DFT results

amorphous-phase AlOF, reaction Al* + 3 F* + 2 H(Me2amd)(g) → Al vacancy + AlF(Me2amd)2(g) + 2 HF(g) (Me2amd = N,N'-dimethylacetamidinate) at a top Al atom (originally bonded to 4 F and 2 O), after surface restructuring, in a cell of 1.39 nm² by r2SCAN+rVV10 (remark: this method missed its lab check on which materials etch; one site of one small amorphous model) => overall ΔE per removed atom 5.78 eV
(1̄11) crystal plane of beta-phase ZrF₄, as a surface, reaction Zr* + 4 F* + 4 Hacac(g) → Zr vacancy + Zr(acac)4(g) + 4 HF(g) at a top Zr atom (originally bonded to 6 F), in-plane supercell area: 1.80 nm2 by rev-vdW-DF2//r2SCAN+rVV10 (remark: r2SCAN+rVV10 missed its lab check on which materials etch) => overall ΔE per removed atom 2.46 eV